Simulation summary

According to HSE06, a (110) film of MnBiO4 (about 8 Å thick (on the ordered crystal's own axes), with Se for the outermost O) has an E_vac − E_F of 5.6 eV.
According to r2SCAN, a (010)-oriented surface of HfGe (Cmcm) (10.0 Å film) has an E_vac − E_F of 3.8 eV.
According to r2SCAN, a (101̄0)-oriented surface of Hf₂Zr₃N₄ (P3̄m1) (5.6 Å film) has an E_vac − E_F of 3.7 eV.
At the PBEsol level, a (101)-oriented surface of CaSc₄Zn₅ (P4/mmm) (9.9 Å film) shows an E_vac − E_F of 3.5 eV.
According to PBEsol, a (112̄0)-oriented surface of Au₂Cu₃InSn₆ (R3̄) (3.7 Å film) has an E_vac − E_F of 4.4 eV.
At the HSE06 level, a (100)-oriented surface of Cu₂AlTeSe₂ (Cmc2₁) (5.9 Å film) shows an E_vac − E_F of 5.9 eV.
According to r2SCAN, a (112̄0)-oriented surface of CrTiHfN₃ (P3m1) (6.1 Å film) (remark: not the ground state) has an E_vac − E_F of 3.5 eV.
According to HSE12s, a (001)-oriented surface of Pd₂In (Pnma) (4.1 Å film) has an E_vac − E_F of 4.4 eV.
According to HSE06, a (101̄0)-oriented surface of GdAgSi (P6̄2m) (12.1 Å film) (remark: doubtful: the k-mesh, or the interpolation on it, may be too coarse) has an E_vac − E_F of 2.7 eV.
At the MS-PBEl level, a thin film exposing the (001) face of Sc₃Zr₂Co₂ (about 15 Å thick (on the ordered crystal's own axes)) shows an E_vac − E_F of 2.7 eV.
At the r2SCAN+SOC level, the (100) surface of CaRuCuSi2 (I-4m2) (6.0 Å film) shows an E_vac − E_F of 4.0 eV.
According to optB86b-vdW, a (100)-oriented surface of CaCoNiSi₂ (I4̄m2) (7.7 Å film) (remark: doubtful: the cells may differ in a second way, such as a distortion that only some of them made, so their differences needn't come from the stated change) has an E_vac − E_F of 4.3 eV.
At the HISS level, a (100)-oriented surface of SrMg₂InSn (I4mm) (11.7 Å film) (remark: doubtful: the k-mesh, or the interpolation on it, may be too coarse) shows an E_vac − E_F of 3.6 eV.
At the r2SCAN+rVV10 level, a (110)-oriented surface of ScSbSe (P4/nmm) (5.4 Å film) shows an E_vac − E_F of 3.5 eV.
According to HSE06, a thin film exposing the (100) face of CaMg₂Cu₄ (about 8 Å thick (on the ordered crystal's own axes), with Ag for the outermost Cu) has an E_vac − E_F of 4.0 eV.
At the BEEF-vdW level, a (010)-oriented surface of AgCu₅ (Cmmm) (16.4 Å film) shows an E_vac − E_F of 4.7 eV.
At the r2SCAN level, the (11-20) surface of Ag5Cu2 (R-3m) (5.6 Å film) shows an E_vac − E_F of 4.1 eV.
At the r2SCAN level, a (100) film of Pd4Au4Bi (about 9 Å thick (on the ordered crystal's own axes), with Cd for the outermost Au) shows an E_vac − E_F of 4.4 eV.
According to vdW-DF-cx, a (010)-oriented surface of AgCu₆ (Immm) (3.5 Å film) has an E_vac − E_F of 4.4 eV.
At the r2SCAN+SOC level, the neutral V_Se defect in a sheet of ordered LaSe₀.₅S₀.₅Te₂ (32-atom cell) (remark: doubtful) shows an E_vac − E_F of 4.6 eV.
According to r2SCAN, a (010)-oriented surface of CdAs₂ (Pna2₁) (8.5 Å film) has an E_vac − E_F of 4.9 eV.
At the LDA level, a (100)-oriented surface of MgNi₂Si₂ (I4/mmm) (11.4 Å film) shows an E_vac − E_F of 4.8 eV.
At the LDA level, a (100)-oriented surface of ZrMoN (P4/nmm) (6.4 Å film) shows an E_vac − E_F of 3.6 eV.
At the r2SCAN level, a (100)-oriented surface of Ru₂CuAl₆ (C2/m) (12.5 Å film) shows an E_vac − E_F of 4.0 eV.